formula; space group; system; experiment; method; remark; result
zinc-blende Si0.5Ge0.5; F-43m; Mn in an interstitial position, chemically ordered alloy, most stable configuration at every charge state; -; HSE06; not checked against measurements; "relaxation volume (charge +2, Fermi level at the valence band top) 13.9 Å³; relaxation volume (charge +2, Fermi level at the conduction band bottom) 8.2 Å³; slope of the formation energy with tensile biaxial strain in the (001) plane (charge +2, Fermi level at the valence band top) -95 meV/%; slope of the formation energy with tensile strain under uniaxial stress along [110] (charge +2, Fermi level at the valence band top) -46 meV/%"
single Ni atom on free-standing ML 1T-PtS2 with a top-bottom S vacancy pair at the shortest possible separation; -; -; -; rev-vdW-DF2 on r2SCAN+rVV10 geometries; "not checked against measurements; the empty opening is metastable; assumes that the spin changes freely; leaving the opening costs more"; barrier to pass through the sheet from where it lands 1.22 eV
Mg2Tl; P-62m; r2SCAN structure; -; HSE06 + Boltzmann transport with a constant mean free path; not checked against measurements; "transverse orbital magnetoresistance Δρ/ρ (averaged over three axes, with field times mean free path at 100 T nm) 2.7 %; transverse orbital magnetoresistance Δρ/ρ (averaged over three axes, with field times mean free path at 1000 T nm) 56 %; longitudinal orbital magnetoresistance Δρ/ρ (averaged over three axes, with field times mean free path at 100 T nm) 0.82 %; longitudinal orbital magnetoresistance Δρ/ρ (averaged over three axes, with field times mean free path at 1000 T nm) 13 %"
interfacial Ge in the Cu(111)/Si3N4(0001) coincidence interface (beta polymorph of Si3N4); -; 0.50 nm² of interface per solute atom, surface cell ratio 9:1, relative rotation 0°, residual Si3N4 strain -0.3% / -0.3%; -; r2SCAN; "not checked against measurements; an idealized interface, with no sites tried inside the Si3N4; the conductor would break within itself first; the fracture surfaces are metastable; includes a transfer of charge that parted faces wouldn't have"; free-surface segregation energy from a substitutional site in bulk Cu (negative if bound) (solute on the Si3N4 fracture surface) -0.18 eV
Co; P63/mmc; (01-16) surface, unreconstructed, vicinal to (0001); Co (phase not stated): mean surface energy 1.95 J/m² (at melting point); PBEsol; not checked against measurements; surface energy 2.88 J/m2
luzonite Ga0.75Al0.25As; P-43m; substitutional Zn impurity at the Al site, ordered phase of the alloy; -; DD-RSH-CAM; this method missed its lab check; "highest stable charge 0.00 e; lowest stable charge -1 e"
CHNH2* dissociation into CHNH* and H* on the Si-terminated C49-TiSi2(021) surface (a < c < b); -; -; -; optB88-vdW//rev-vdW-DF2; "the same calculation in rev-vdW-DF2 missed its lab check; the surface itself rearranges"; activation barrier from the adsorbed reactant 0.88 eV
BN; F-43m; Zn on B's site, in its lowest form at each charge; -; DD-r2SCAN; not checked against measurements; "transition level above valence band (+1/0) 0.38 eV; pressure coefficient of the transition level's height above the valence band (+1/0) 0 meV/GPa; pressure coefficient of the transition level's depth below the conduction band (+1/0) 3 meV/GPa"
a-GaZnO (Ga:Zn = 2:1); -; "Ga atom (neighbours O at 1.80, 1.82 and 1.86 Å; nearest metal Zn at 2.97 Å; 1.78 Å from the defect) at an O vacancy (charge +1; the missing O was bonded to 2 Ga and 1 Zn; nearest metals Ga at 1.7 Å, Ga at 1.8 Å, Zn at 2.2 Å, Zn at 3.0 Å and Ga at 3.0 Å)"; -; HSE06 on r2SCAN geometries; "not checked against measurements; a learned potential made the glass; this method's Ga and In couplings were 30 to 70% too small in two measured radicals; the isotropic part lacks core polarization; this form is never the stable one in HSE06"; "isotropic ⁶⁹Ga hyperfine coupling 379 MHz; principal ⁶⁹Ga hyperfine value (smallest in size) 352 MHz; principal ⁶⁹Ga hyperfine value (middle in size) 356 MHz; principal ⁶⁹Ga hyperfine value (largest in size) 430 MHz"
gas-phase dissociative electron attachment e⁻ + SiH3CH2SiH2Me → SiH3CHSiH2CH3 + H⁻; -; parent molecule: 1,3-disilabutane; -; r2SCAN-D4//ωB97X-D3(BJ); not checked against measurements; thermochemical threshold energy at 0 K 3.30 eV
the gas-phase dissociation SbH2Br → SbHBr + H; -; -; -; PBE0-D3(BJ)//ωB97X-D3(BJ); not checked against measurements; bond dissociation energy at 0 K 2.59 eV
SiO2(101) (α-cristobalite) with a trimethylsilyl (TMS) coverage of 2.4 nm⁻², bound through O, and an OH coverage of 2.4 nm⁻²; -; etch step (*O)Si(CH3)3 + HBr(g) → (*O)SiBr(CH3)2 + CH4(g) (HBr replacing CH3), periodic surface cell, 1.63 nm² in area; -; rev-vdW-DF2//r2SCAN+rVV10; r2SCAN+rVV10 missed its lab check on barriers; "activation barrier (from the adsorbed state) 1.30 eV; transition-state energy (relative to the separated reactants) 1.03 eV; reverse barrier (from the adsorbed products) 2.25 eV; overall barrier (largest rise from any state to a later one, desorption included) 1.30 eV"
a-InZnO (In:Zn = 1:2); -; "O atom (bonded to 4 Zn; 3.15 Å from the defect) at an O vacancy (charge +2; the missing O was bonded to 1 In and 3 Zn; nearest metals In at 2.3 Å, Zn at 2.4 Å, Zn at 2.5 Å, Zn at 2.7 Å and Zn at 3.3 Å)"; -; r2SCAN; "such values missed their lab check; a learned potential made the glass"; "quadrupole coupling C_Q of ¹⁷O -2.40 MHz; field-gradient asymmetry η 0.85"
W in place of one Pd atom 1.9 Å below the Pd(100) surface; -; -; -; RPBE on rescaled rev-vdW-DF2 geometries; the same calculation in rev-vdW-DF2 missed its lab check on pure metals; "substitution energy (W taken from solid W, Pd returned to solid Pd) -1.48 eV; segregation energy (from the like site 3.9 Å deep, negative if this site is favored) -0.15 eV"
gas-phase DI channel e⁻ + HfOBr2 → 2e⁻ + HfOBr⁺ + Br; -; -; -; r2SCAN-D4//ωB97X-D3(BJ); not checked against measurements; thermochemical threshold energy at 0 K 11.98 eV
bare Mo(110); -; "reaction Et2S → C4H9S* + H* (by C-H scission; Et2S = diethyl sulfide), 1.12 nm² cell"; -; RPBE//r2SCAN+rVV10; r2SCAN+rVV10 missed its lab check on barriers; "activation barrier (from the adsorbed state) 0.81 eV; transition-state energy (relative to the separated reactants) -0.16 eV"
the gas-phase dissociation As(OMe)2 → As(OMe) + OCH3; -; -; -; r2SCAN-D4//ωB97X-D3(BJ); not checked against measurements; bond dissociation energy at 0 K 2.87 eV
(0001)-oriented β-Si3N4 with surface concentrations of 6.0 × 10¹⁴ NH2/cm² and 6.0 × 10¹⁴ NH/cm²; -; "Cl atom (in Cl3Zr; bonded to Zr) of the adsorbed product of the step N-H* + ZrCl4 → N-ZrCl3* + HCl, coverage = 0.67/nm2"; -; HSE06 ΔSCF on r2SCAN+rVV10 geometries; "its lab check passed, but had no case like this; the product may have lower forms"; core-level Cl 2p3/2 binding energy (from the vacuum level of the adsorbate-free surface, calibrated to one measured line) 202.03 eV
a-InGaO (In:Ga = 1:2); -; "In atom (neighbours O at 2.09, 2.12, 2.17, 2.22 and 2.31 Å; nearest metal Ga at 3.18 Å; 4.7 Å from the defect) at an O vacancy (charge +1; the missing O was bonded to 3 Ga; nearest metals Ga at 2.0 Å, Ga at 2.1 Å, Ga at 2.4 Å, Ga at 2.8 Å and Ga at 3.3 Å)"; -; LAK on r2SCAN geometries; "not checked against measurements; a learned potential made the glass; the isotropic part lacks core polarization; this form is never the stable one in HSE06"; "isotropic ¹¹⁵In hyperfine coupling 101 MHz; principal ¹¹⁵In hyperfine value (smallest in size) 99.0 MHz; principal ¹¹⁵In hyperfine value (middle in size) 99.0 MHz; principal ¹¹⁵In hyperfine value (largest in size) 105 MHz"
HfSiO4; I41/amd; N on O's site, charge 0, spin 1/2, about Cs symmetry, nucleus: Hf with 7 O at 2.11 to 2.31 Å and 1 N at 2.27 Å, 2.27 Å from the atom with the most spin; -; HSE06; the isotropic part lacks core polarization; "isotropic ¹⁷⁷Hf hyperfine coupling a -17.0 MHz; axial ¹⁷⁷Hf hyperfine coupling b (A∥ = a + 2b) -0.59 MHz"
O-deficient site (V_O) with added S close to the a-Al2O3/a-InGaZnO4 interface; -; distance from interface 1 into the amorphous InGaZnO4: 0.2 Å; -; TASK; "one site in one model; shallow levels aren't counted; includes a wider rearrangement of the stack"; "stable charge with the Fermi level at the VBM of amorphous InGaZnO4 4 e; stable charge with the Fermi level at the CBM of amorphous InGaZnO4 0.00 e"
amorphous Ga2O3; -; "O atom (bonded to 4 Ga; 3.00 Å from the defect) at an O vacancy holding two H (charge 0; as two H on metals; the missing O was bonded to 3 Ga; nearest metals Ga at 1.7 Å, Ga at 1.9 Å, Ga at 2.1 Å, Ga at 2.9 Å and Ga at 3.2 Å)"; -; r2SCAN; "such values missed their lab check; a learned potential made the glass; the sign means little, as η is near 1"; "quadrupole coupling C_Q of ¹⁷O 2.23 MHz; field-gradient asymmetry η 0.97"
gas-phase reaction Zr(OMe)4 → ZrH(OMe)3 + HCHO; -; -; -; CCSD(T)//PBE0-D3(BJ); not checked against measurements; reaction enthalpy at 298 K 249.3 kJ/mol
the aqueous cleavage of the Si-N bond of Si(SiH3)(NH2)2-NHSiH3 (a cluster model of silicon-rich nitride) by HF; -; 3 further explicit waters, etchant at 1 mol/L, associative path; -; ωB97M-V/SMD//B3LYP-D4; "this method missed its lab check; probably overstates the barrier, as another protonated group would leave first; ωB97M-V's Si-N barriers are far below those from measured etch rates"; "Gibbs energy barrier at 25 °C (largest rise from the reactants or any minimum reached first) 72.5 kJ/mol; log10 of the Eyring rate per bond in s⁻¹ (25 °C, 1 mol/L of etchant) 0.1; log10 of the second-order Eyring rate constant per bond in L mol⁻¹ s⁻¹ (25 °C, dilute limit) 8.3"
rearranged form of fluorinated rutile TiO2(110), with terminal F and bridging F, after replacing 5.2 O per nm² by 2 F each; -; periodic surface cell, 1.15 nm² in area; -; r2SCAN+rVV10; "a rebuilt layer, which a real surface needn't reach; from a provisional projection; sensitive to the slab's thickness"; "mean ICOHP of the intact back bonds to F, O before the modification (surface Ti bonded to 1 F of the added atoms) -4.01 eV; mean ICOHP of the intact back bonds to F, O after the modification (surface Ti bonded to 1 F of the added atoms) -4.35 eV"
isolated neutral Cd–Re diatomic system; -; head-on impact, CM-frame energies, lowest electronic state obtained; -; scalar-relativistic CCSD(T); "not checked against measurements; lacks spin-orbit coupling, which matters here; less sure, as one determinant describes the pair poorly"; distance of closest approach (at 1 eV) 2.434 Å
Ti(N(CH3)2)Cl adsorbed on Al-terminated Al3Ti(110); -; -; -; optB88-vdW//rev-vdW-DF2; "the same calculation in rev-vdW-DF2 missed its lab check; the program warned about an electronic state"; formation energy (against Ti(s), CH4(g), NH3(g), HCl(g) and H2(g)) -1.39 eV
cubic Si; Fd-3m; full screw dislocation, Burgers vector 1/2⟨110⟩, line along ⟨110⟩, core structure: shuffle set, in the middle of a six-membered ring, dipole array with cores 19 Å apart; -; HSE06 on r2SCAN geometries; this method missed its lab check; "highest filled level above the bulk valence band (with a bulk gap of 1.15 eV) 0.26 eV; lowest empty level above the bulk valence band (with a bulk gap of 1.15 eV) 0.84 eV"
O vacancy with added 2 H near the interface of HfO2 on Si(001); -; 0.3 Å into the amorphous HfO2 from interface 1, the upper (001) face of Si against HfO2; -; HSE06; "one site in one model; one charge is only metastable; the passivant doesn't stay bonded at the defect; its depth differs with its charge; this method missed its lab check"; "transition level above valence band of Si (+4/+2) -0.16 eV; transition level above valence band of Si (+3/+2) -0.37 eV; transition level above valence band of Si (+2/+1) 2.12 eV"
isolated neutral Be–Zr diatomic system; -; lowest unrestricted SCF solution located; -; scalar-relativistic r2SCAN; -; "net number of unpaired spins (0.4 Å apart) 2; net number of unpaired spins (0.45 Å apart) 0.00; net number of unpaired spins (0.5 Å apart) 0.00; net number of unpaired spins (0.6 Å apart) 0.00; net number of unpaired spins (0.7 Å apart) 0.00; net number of unpaired spins (0.8 Å apart) 0.00"
tetragonal Nb4N3; I4/mmm; substitutional Co impurity at the N site, lowest-energy inequivalent site, rich limits bounded by the elemental phases or spontaneous vacancy formation, competing compounds not considered; -; PBEsol on r2SCAN geometries; not checked against measurements; "solution energy (Nb-rich, Co from bulk Co) 2.46 eV; solution energy (N-rich, Co from bulk Co) 5.18 eV"
polar orthorhombic (Pca21) Hf0.5Zr0.5O2 with Sc on 6.25% of the cation sites and F on 3.12% of the anion sites; -; zero stress, single Hf15Zr15Sc2O62F2 SQS, homogeneous polarization switching via Pbcm, O ions crossing the cation planes; -; HSE06 on r2SCAN+rVV10 geometries; not checked against measurements; switching barrier 169.9 meV per formula unit